silanol-terminated SiO2 (α-cristobalite, (101) face) with 4.9 single ≡Si–OH sites per nm², surface O atom (bonded to Si, and to Si of the adsorbate; 0.4 Å below the adsorbate-free surface's top heavy atom) beside the adsorbed product of the step O-Si(OEt)3* + H2O → O-Si(OH)(OEt)2* + EtOH (earlier: Si(OEt)4 binds at O-H and loses OEt as EtOH), surface concentration Γ = 0.61 nm⁻² | r2SCAN on r2SCAN+rVV10 geometries (remark: the product may have lower forms) | Bader charge of O (ground state): -1.63 e | Bader charge of O (with the core hole, counting its charge): -0.91 e